DFT-r2SCAN run on Hf2Pt9Ag (P4/mmm) finished: plasma frequency = 4.30 eV, rms Fermi velocity = 4.05 ×10⁵ m/s, resistivity times mean free path = 11.9 ×10⁻¹⁶ Ω m², lowest plasma frequency = 3.64 eV, highest plasma frequency = 4.60 eV, resistivity times mean free path along best axis = 10.6 ×10⁻¹⁶ Ω m²
DFT-r2SCAN run on GdIrSi (Pnma) finished: plasma frequency = 2.53 eV, rms Fermi velocity = 3.75 ×10⁵ m/s, resistivity times mean free path = 30.7 ×10⁻¹⁶ Ω m², lowest plasma frequency = 2.33 eV, highest plasma frequency = 2.68 eV, resistivity times mean free path along best axis = 27.4 ×10⁻¹⁶ Ω m²
DFT-r2SCAN run on Ca2UHfN4 (P2/m, no. 10) finished: plasma frequency = 2.43 eV, rms Fermi velocity = 3.48 ×10⁵ m/s, resistivity times mean free path = 30.4 ×10⁻¹⁶ Ω m², lowest plasma frequency = 1.96 eV, highest plasma frequency = 2.75 eV, resistivity times mean free path along best axis = 25.8 ×10⁻¹⁶ Ω m²
DFT-r2SCAN run on Sc6AgGa3 (P2_1/m, no. 11) finished: plasma frequency = 1.58 eV, rms Fermi velocity = 1.67 ×10⁵ m/s, resistivity times mean free path = 36.0 ×10⁻¹⁶ Ω m², lowest plasma frequency = 1.42 eV, highest plasma frequency = 1.78 eV, resistivity times mean free path along best axis = 28.9 ×10⁻¹⁶ Ω m²
DFT-r2SCAN run on Ti3Fe8Ge (R3m, no. 160) finished: plasma frequency = 2.73 eV, rms Fermi velocity = 2.59 ×10⁵ m/s, resistivity times mean free path = 18.5 ×10⁻¹⁶ Ω m², lowest plasma frequency = 2.61 eV, highest plasma frequency = 2.95 eV, resistivity times mean free path along best axis = 17.4 ×10⁻¹⁶ Ω m²
DFT-r2SCAN run on La4Ru2In (P1, no. 1) finished: plasma frequency = 1.22 eV, rms Fermi velocity = 1.60 ×10⁵ m/s, resistivity times mean free path = 57.1 ×10⁻¹⁶ Ω m², lowest plasma frequency = 1.15 eV, highest plasma frequency = 1.28 eV, resistivity times mean free path along best axis = 54.5 ×10⁻¹⁶ Ω m²
DFT-r2SCAN run on YbRhGe (Pnma) finished: plasma frequency = 2.56 eV, rms Fermi velocity = 2.15 ×10⁵ m/s, resistivity times mean free path = 17.3 ×10⁻¹⁶ Ω m², lowest plasma frequency = 1.92 eV, highest plasma frequency = 3.43 eV, resistivity times mean free path along best axis = 10.5 ×10⁻¹⁶ Ω m²
DFT-r2SCAN run on Y4Pd3Sn (Pmm2, no. 25) finished: plasma frequency = 3.29 eV, rms Fermi velocity = 3.64 ×10⁵ m/s, resistivity times mean free path = 18.5 ×10⁻¹⁶ Ω m², lowest plasma frequency = 1.83 eV, highest plasma frequency = 4.06 eV, resistivity times mean free path along best axis = 12.0 ×10⁻¹⁶ Ω m²
DFT-r2SCAN run on TaNbCrRu (F-43m, no. 216) finished: plasma frequency = 3.95 eV, rms Fermi velocity = 5.33 ×10⁵ m/s, resistivity times mean free path = 18.3 ×10⁻¹⁶ Ω m²
DFT-r2SCAN run on Sc2Ni2Si (C2/c, no. 15) finished: plasma frequency = 2.82 eV, rms Fermi velocity = 2.75 ×10⁵ m/s, resistivity times mean free path = 19.0 ×10⁻¹⁶ Ω m², lowest plasma frequency = 2.22 eV, highest plasma frequency = 3.21 eV, resistivity times mean free path along best axis = 15.7 ×10⁻¹⁶ Ω m²
DFT-r2SCAN run on MgSiB (R3m, no. 160) finished: plasma frequency = 6.43 eV, rms Fermi velocity = 11.3 ×10⁵ m/s, resistivity times mean free path = 13.6 ×10⁻¹⁶ Ω m², lowest plasma frequency = 5.81 eV, highest plasma frequency = 7.51 eV, resistivity times mean free path along best axis = 10.2 ×10⁻¹⁶ Ω m²
DFT-r2SCAN run on SrNiSn3 (I4mm, no. 107) finished: plasma frequency = 4.21 eV, rms Fermi velocity = 6.90 ×10⁵ m/s, resistivity times mean free path = 20.3 ×10⁻¹⁶ Ω m², lowest plasma frequency = 3.78 eV, highest plasma frequency = 4.41 eV, resistivity times mean free path along best axis = 19.2 ×10⁻¹⁶ Ω m²
DFT-r2SCAN run on PuCuIn5 (P4/mmm, no. 123) finished: plasma frequency = 3.34 eV, rms Fermi velocity = 4.20 ×10⁵ m/s, resistivity times mean free path = 23.2 ×10⁻¹⁶ Ω m², lowest plasma frequency = 2.05 eV, highest plasma frequency = 3.82 eV, resistivity times mean free path along best axis = 18.2 ×10⁻¹⁶ Ω m²
DFT-r2SCAN run on La2In8Sn (P4/mmm) finished: plasma frequency = 4.32 eV, rms Fermi velocity = 6.32 ×10⁵ m/s, resistivity times mean free path = 18.3 ×10⁻¹⁶ Ω m², lowest plasma frequency = 4.31 eV, highest plasma frequency = 4.33 eV, resistivity times mean free path along best axis = 17.5 ×10⁻¹⁶ Ω m²
DFT-r2SCAN run on Y4Ir7Ge6 (Im-3m, no. 229) finished: plasma frequency = 2.51 eV, rms Fermi velocity = 3.71 ×10⁵ m/s, resistivity times mean free path = 31.2 ×10⁻¹⁶ Ω m²
DFT-r2SCAN run on Sc5Rh6Ga (Immm, no. 71) finished: plasma frequency = 3.22 eV, rms Fermi velocity = 5.29 ×10⁵ m/s, resistivity times mean free path = 26.7 ×10⁻¹⁶ Ω m², lowest plasma frequency = 3.00 eV, highest plasma frequency = 3.50 eV, resistivity times mean free path along best axis = 22.8 ×10⁻¹⁶ Ω m²
DFT-r2SCAN run on AuCu3-type LuGa3 finished: plasma frequency = 7.45 eV, rms Fermi velocity = 9.54 ×10⁵ m/s, resistivity times mean free path = 9.25 ×10⁻¹⁶ Ω m²
DFT-r2SCAN run on Ce3Os (Pnma, no. 62) finished: plasma frequency = 1.67 eV, rms Fermi velocity = 1.35 ×10⁵ m/s, resistivity times mean free path = 29.7 ×10⁻¹⁶ Ω m², lowest plasma frequency = 1.45 eV, highest plasma frequency = 1.93 eV, resistivity times mean free path along best axis = 25.0 ×10⁻¹⁶ Ω m²
DFT-r2SCAN run on Ir2ZnB2 (I4/mmm) finished: plasma frequency = 2.93 eV, rms Fermi velocity = 5.35 ×10⁵ m/s, resistivity times mean free path = 36.7 ×10⁻¹⁶ Ω m², lowest plasma frequency = 1.18 eV, highest plasma frequency = 3.50 eV, resistivity times mean free path along best axis = 27.1 ×10⁻¹⁶ Ω m²
DFT-r2SCAN run on Zr4VZn3 (P4/mmm) finished: plasma frequency = 1.55 eV, rms Fermi velocity = 2.59 ×10⁵ m/s, resistivity times mean free path = 58.0 ×10⁻¹⁶ Ω m², lowest plasma frequency = 1.31 eV, highest plasma frequency = 1.65 eV, resistivity times mean free path along best axis = 52.5 ×10⁻¹⁶ Ω m²
r2SCAN+rVV10 run on Ag3TeS4 (Pmn2_1, no. 31) finished: plasma frequency = 2.18 eV, rms Fermi velocity = 3.39 ×10⁵ m/s, resistivity times mean free path = 38.9 ×10⁻¹⁶ Ω m², lowest plasma frequency = 0.50 eV, highest plasma frequency = 3.64 eV, resistivity times mean free path along best axis = 15.1 ×10⁻¹⁶ Ω m²
DFT-r2SCAN run on Mg2Pd6P (Immm, no. 71) finished: plasma frequency = 3.82 eV, rms Fermi velocity = 4.52 ×10⁵ m/s, resistivity times mean free path = 16.7 ×10⁻¹⁶ Ω m², lowest plasma frequency = 3.52 eV, highest plasma frequency = 4.09 eV, resistivity times mean free path along best axis = 14.3 ×10⁻¹⁶ Ω m²
r2SCAN+rVV10 run on Y4BiTe2Se (P2/m, no. 10) finished: plasma frequency = 3.41 eV, rms Fermi velocity = 5.47 ×10⁵ m/s, resistivity times mean free path = 24.6 ×10⁻¹⁶ Ω m², lowest plasma frequency = 2.99 eV, highest plasma frequency = 3.63 eV, resistivity times mean free path along best axis = 21.6 ×10⁻¹⁶ Ω m²
DFT-r2SCAN run on Ca3Ni2Ge2 (Pbcm, no. 57) finished: plasma frequency = 2.18 eV, rms Fermi velocity = 3.17 ×10⁵ m/s, resistivity times mean free path = 35.0 ×10⁻¹⁶ Ω m², lowest plasma frequency = 0.88 eV, highest plasma frequency = 3.19 eV, resistivity times mean free path along best axis = 18.2 ×10⁻¹⁶ Ω m²